## Zn2SeTe in P3m1, +3% biaxial strain in the (0001) plane
PBEsol results
elastic strain energy: 14.24 meV/atom
average in-plane normal stress (+ tensile, − compressive): 3.117 GPa

## SiGe in I-4m2, tetragonal, -0.8% isotropic strain within the (001) plane
Tersoff (force field) results
elastic strain energy: 1.290 meV/atom
average in-plane normal stress (+ tensile, − compressive): -1.222 GPa

## zirconium platinum silicide (ZrPtSi) in Pnma, orthorhombic, +2.25% isotropic strain within the (001) plane
PET-OMAD-S (machine-learned potential) results
elastic strain energy: 15.25 meV/atom
average in-plane normal stress (+ tensile, − compressive): 6.540 GPa

## WSe2, sheet, -1.2% biaxial strain in its plane
PET-OMAD-S+D3(BJ) (machine-learned potential) results
elastic strain energy: 3.814 meV/atom
mean in-plane 2D stress (positive = tensile): -1.664 N/m

## Cu3Au-type VPt3, -0.5% isotropic strain within the (111) plane
PET-OMat-S (machine-learned potential) results
elastic strain energy: 1.025 meV/atom
average in-plane normal stress (+ tensile, − compressive): -2.214 GPa

## iron cobalt lead silicide (Fe2Co4PbSi) in R-3m, rhombohedral, (0001) in-plane biaxial strain of +1%, no out-of-plane cell relaxation
PET-OMat-S (machine-learned potential) results
elastic strain energy: 2.956 meV/atom
average in-plane normal stress (+ tensile, − compressive): 3.651 GPa

## cubic AgTaO3, -1% isotropic strain within the (001) plane
r2SCAN results
elastic strain energy: 4.598 meV/atom
average in-plane normal stress (+ tensile, − compressive): -5.529 GPa

## 2H-SiC, (0001) in-plane biaxial strain of +1.5%, no out-of-plane cell relaxation
PBEsol results
elastic strain energy: 7.815 meV/atom
average in-plane normal stress (+ tensile, − compressive): 8.626 GPa

## MnFe2Ni9 intermetallic in P-3m1, trigonal, (0001) in-plane biaxial strain of +4.5%, no out-of-plane cell relaxation
MEAM (force field) results
elastic strain energy: 51.70 meV/atom
average in-plane normal stress (+ tensile, − compressive): 14.41 GPa

## CrFeCN in P3m1, trigonal, -1.6% isotropic strain within the (0001) plane
MACE-MPA-0 (machine-learned potential) results
remark: doubtful
elastic strain energy: 8.194 meV/atom
average in-plane normal stress (+ tensile, − compressive): -9.188 GPa

## ZrNbCN in P4mm, tetragonal, uniaxial strain ε = -1.5% along [001]
MACE-MPA-0 (machine-learned potential) results
elastic strain energy: 4.090 meV/atom
σ_uniaxial (tensile > 0): -7.538 GPa

## Cd2SSe in P3m1, +1.5% uniaxial strain along [0001], other dimensions held
Stillinger-Weber (force field) results
elastic strain energy: 2.024 meV/atom
σ_uniaxial (tensile > 0): 1.635 GPa

## titanium oxide (TiO2) in P3121, trigonal, uniaxial strain ε = -1% along [0001]
GFN1-xTB (tight binding) results
elastic strain energy: 0.237 meV/atom
σ_uniaxial (tensile > 0): -0.432 GPa

## orthorhombic CaH2, -2.4% isotropic strain within the (010) plane
PBE results
elastic strain energy: 4.356 meV/atom
average in-plane normal stress (+ tensile, − compressive): -2.470 GPa

## HfWO4 in P21, +1.5% shear strain between [100] and [010]
PBEsol results
elastic strain energy: 0.895 meV/atom
stress in shear: 1.776 GPa

## BiAsSb6Se12 in Pm, monoclinic, -0.5% isotropic strain within the (001) plane
PBE+D3(BJ) results
elastic strain energy: 0.388 meV/atom
average in-plane normal stress (+ tensile, − compressive): -0.467 GPa

## spinel ZnIn2O4 in Fd-3m, -2.4% uniaxial strain along [001]
PET-MAD-S 1.6 (machine-learned potential) results
elastic strain energy: 2.889 meV/atom
σ_uniaxial (tensile > 0): -2.912 GPa

## manganese aluminum antimonide (Mn2AlSb) in P21, monoclinic, +2% strain along [001], no Poisson relaxation
MACE-MPA-0 (machine-learned potential) results
elastic strain energy: 2.660 meV/atom
σ_uniaxial (tensile > 0): 2.705 GPa

## A15 Ta3Au, (110) in-plane biaxial strain of +3%, no out-of-plane cell relaxation
SevenNet-0 (machine-learned potential) results
elastic strain energy: 41.36 meV/atom
average in-plane normal stress (+ tensile, − compressive): 11.38 GPa

## indium gallium aluminum oxide (In2GaAlO6) in Cm, monoclinic, +1% isotropic strain within the (001) plane
MACE-MPA-0 (machine-learned potential) results
elastic strain energy: 1.456 meV/atom
average in-plane normal stress (+ tensile, − compressive): 1.929 GPa

## Zr2SnSiO8 in I-4m2, tetragonal, +2% isotropic strain within the (001) plane
rigid-ion Morse (force field) results
elastic strain energy: 13.34 meV/atom
average in-plane normal stress (+ tensile, − compressive): 8.487 GPa

## magnesium zinc oxide (MgZnO2) in Cm, monoclinic, -1% isotropic strain within the (100) plane
PET-MAD-S 1.6 (machine-learned potential) results
elastic strain energy: 1.585 meV/atom
average in-plane normal stress (+ tensile, − compressive): -2.151 GPa

## Mn2SiTeO7 in Cm, monoclinic, (001) in-plane biaxial strain of -2.4%, no out-of-plane cell relaxation
PET-OMat-S (machine-learned potential) results
elastic strain energy: 9.465 meV/atom
average in-plane normal stress (+ tensile, − compressive): -5.400 GPa

## HfPtS2Se2 in P3m1, trigonal, uniaxial strain ε = +2% along [1-100]
MACE-MPA-0+D3(BJ) (machine-learned potential) results
elastic strain energy: 2.907 meV/atom
σ_uniaxial (tensile > 0): 2.192 GPa